Simulation summary

SrSbS2I (P21/m), (110) surface, 16.8 Å film | SOGGA | CBM depth below vacuum: 3.96 eV
Sn₂In₃AuNi₆ (Pmm2, no. 25), silicon atom occupying a tin lattice site (site 1 of 2), 1 in 4 | mBEEF | near-Fermi-level density of states (DOS, window half-width ≈ 0.4 eV): 0.590 states/eV per atom
GaS₂ (P1̄, no. 2) | rVV10 (remark: doubtful: it relaxed to a cell whose proportions differ from the given one's by over 8%) | atomic volume: 22.8 Å3/atom
Fe₂SrO₆ (P3̄1m, no. 162) | DFT-r2SCAN | crystal density: 4.388 g/cm^3 | mean nearest-neighbor separation: 1.915 angstrom | a: 4.879 angstrom | c: 5.420 angstrom | average distance between Fe and its 6 nearest neighbours: 1.842 angstrom
AlCdCuTe₃ (Cm, no. 8), lead atom occupying a copper lattice site, 1 in 6 | DFT-PBEsol (remark: doubtful) | substitutional energy: 1.30 eV
Ti₇TaSi₇Ge (Pm, no. 6) | DFT-r2SCAN | near-Fermi-level density of states (DOS, window half-width ≈ 0.4 eV): 0.533 states/eV per atom
Au₄MgSr₂Ge₃ (C222, no. 21), gallium atom occupying a germanium lattice site (4-fold site), 1 in 9 | DFT-PBEsol | near-Fermi-level density of states (DOS, window half-width ≈ 0.4 eV): 0.434 states/eV per atom
Sn₄Pt₃MnBa₂ (P4̄m2, no. 115), neutral missing tin atom (site 2 of 3), 30-atom cell | DFT (LDA) | near-Fermi-level density of states (DOS, window half-width ≈ 0.4 eV): 0.613 states/eV per atom | DOS spin polarization near EF: -3.38 % | cell spin magnetic moment: 10.69 μB | largest local spin magnetic moment μ_spin: 3.801 μB
Nb₂TaSc₃C₆ (C2/m, no. 12), neutral missing carbon atom (site 2 of 2), 36-atom cell, from the pure elements | DFT-HSE06 (remark: doubtful: it includes the strain energy of another functional's geometry) | defect formation enthalpy ΔHf: 0.56 eV
K3NaCu2P2 (Pm), Rb substituting for K (site 2 of 3), 1 in 12 | PET-MAD-S 1.6 (machine-learned potential) | substitutional energy: 0.25 eV
Zn₅HgSe₆ (P1, no. 1), aluminum atom occupying a zinc lattice site (site 1 of 5), 1 in 20 | DFT-PBEsol | substitutional energy: 0.63 eV
NiO₂ (P6₃mc, no. 186), two-dimensional (2D) nanosheet, 4 layers | r2SCAN+rVV10 | harmonic mean of the directional hole effective masses: 2.784 m₀
Y3CuZn2 (P4/mmm), (110) surface, 9.8 Å film | r2SCAN+SOC | calculated band gap: 0.00 eV
Bi₂Ba₅O₂ (P4/mmm, no. 123), selenium atom occupying a bismuth lattice site (12-fold site), 1 in 8 | r2SCAN+D3(BJ) (remark: doubtful: the moment doesn't fit the electron count, so bands are partly filled on this k-mesh) | cell spin magnetic moment: 0.750 μB | largest local spin magnetic moment μ_spin: 0.021 μB
ordered TaW₀.₅Mo₀.₅ (P4mm, no. 99), (110) surface plane, 9.0 Å film | PET-OMAD-S (machine-learned potential) | specific surface energy: 2.98 J/m²
Na₅HClF₃ (Cm, no. 8) | DFT-r2SCAN | formation enthalpy: -2.22 eV per atom
Zr₄N₃ (I4/mmm, no. 139), neutral oxygen in an interstitial position, 35-atom cell, N-rich | DFT-PBEsol | defect formation enthalpy ΔHf: -5.18 eV
ZrYB₄ (P6/mmm, no. 191), neutral missing boron atom, 24-atom cell, from the pure elements | DFT (LDA) (remark: doubtful: it includes the strain energy of another functional's geometry) | defect formation enthalpy ΔHf: 3.48 eV
ZrLi₂K₂Te₄ (C2, no. 5), yttrium atom occupying a zirconium lattice site, 1 in 4 | DFT-r2SCAN | substitutional energy: 0.29 eV
Zn₂Au₂Ba₃P₄ (P3̄m1, no. 164), neutral phosphorus-on-gold antisite, 33-atom cell, from the pure elements | OFR2 (remark: doubtful: it includes the strain energy of another functional's geometry) | defect formation enthalpy ΔHf: 1.07 eV
MnCuCs₂I₃Cl₃ (Fmm2, no. 42) | PBEsol+SOC | magnetic moment: 0.40 μ_B/atom
Zn₄PdPt₃Ca₂ (P4̄m2, no. 115), cadmium atom occupying a zinc lattice site (site 2 of 3), 1 in 16 | DFT-HSE06 | near-Fermi-level density of states (DOS, window half-width ≈ 0.4 eV): 0.264 states/eV per atom
ordered Sn₀.₇₅Ge₀.₂₅S₀.₇₅Se₁.₂₅ (P3m1, no. 156), chromium atom occupying a tin lattice site (site 2 of 3), 1 in 12 | r2SCAN+rVV10 | substitutional energy: -0.30 eV
W₈Ti (I4/mmm, no. 139), (100) surface plane, 9.5 Å film | EAM (force field) | specific surface energy: 3.10 J/m²